Computed values

[WC] WTiSi4 in C2/m, #12 (remark: doubtful: it includes the strain energy of another functional's geometry): heat of formation = -0.30 eV per atom